With PBE+D3(BJ), we obtain for monoclinic Ti<sub>2</sub>Sn<sub>3</sub>S<sub>10</sub> in C2/m (uniaxially strained by +2.25% along [010]) a V/N of 21.2 A^3/atom.
With PBE, we obtain for C54 titanium disilicide in Fddd (biaxially strained by +1.5% in the (010) plane) a longest Ti–neighbour distance in the first coordination sphere of 2.786 Å and a relative change in the (010) interplanar spacing of -0.242 %.
With r2SCAN, we obtain for monoclinic ordered Ge<sub>2.5</sub>Sn<sub>0.5</sub>N<sub>4</sub> in Pm (remark: doubtful) a harmonic mean of the directional hole effective masses of 5.736 m0.
With SevenNet-0 (machine-learned potential), we obtain for hexagonal In<sub>2</sub>GaAlO<sub>6</sub> in P-6m2 an elastic stiffness c44 of 86.03 GPa.
Calculations on tetragonal ordered Hf<sub>0.5</sub>Zr<sub>0.5</sub>N in P4/mmm with PBE yield an elastic stiffness c13 of 105.9 GPa, an elastic stiffness c33 of 570.4 GPa, an elastic stiffness c44 of 120.2 GPa, a direction-averaged Drude plasma frequency of 8.896 eV, a ħω_p,ab of 8.899 eV and a free-carrier plasma energy in the c direction of 8.892 eV.
With MACE-MPA-0 (machine-learned potential), we obtain for rhombohedral CoNi<sub>3</sub>Ge<sub>4</sub> in R3 a formation enthalpy of -0.20 eV/atom.
With MACE-MPA-0 (machine-learned potential), we obtain for hexagonal ZrN (zirconium nitride) in P6<sub>3</sub>/mmc a lowest zone-center optical phonon frequency (negative if imaginary) of 171.9 1/cm.
With PET-OMat-S (machine-learned potential), we obtain for monoclinic MnCrP<sub>8</sub> in C2 a B<sub>0</sub> of 124 GPa.
Calculations on orthorhombic Sn<sub>2</sub>NF in Pmn2<sub>1</sub> (uniaxially strained by -1% along [100]) with LDA yield a total energy per atom referenced to zero strain of 0.456 meV per atom and a uniaxial stress (+ tensile, − compressive) of -0.798 GPa.
Calculations on tetragonal HfSnO<sub>4</sub> in P4/mmm (under 4 GPa) with PET-OMat-S+D3(BJ) (machine-learned potential) yield a V/N of 10.8 A^3/atom.
With PBEsol, we obtain for PbS$_3$Si in R3c, no. 161 (+2% [0001] uniaxial strain, lateral dimensions fixed) a total energy per atom referenced to zero strain of 0.639 meV per atom and a uniaxial stress (+ tensile, − compressive) of 0.420 GPa.
Calculations on monoclinic TiAl (titanium aluminide) in P2/m (shear strain of +1.5% between the [001] and [010] directions) with rev-vdW-DF2 yield a density of states N(E) averaged over approximately E<sub>F</sub> ± 0.2 eV of 0.699 states/eV per atom.